Simulation summary

A Co_{Ni} center in rhombohedral NiCu2Al2 intermetallic in #166 (1-in-7 replacement) was studied in r2SCAN, where its ΔE_sub equals 0.10 eV.
hexagonal Al2C (aluminum carbide) in #194 was studied in PET-OMAD-S (machine-learned potential), where its cell volume per atom equals 13.1 Å3/atom.
Within HSEsol, the (001) face of triclinic potassium trichloride (KCl3) in #2 (t_film = 15.2 Å) is found to have a calculated direct band gap of 3.700 eV.
A Sn_{Si} center (11-fold site) in triclinic Fe3Al2Si3 (iron aluminum silicide) in #2 (x_Sn = 16.7%) was studied in LDA, where its calculated highest occupied to lowest unoccupied eigenvalue gap equals 0.080 eV.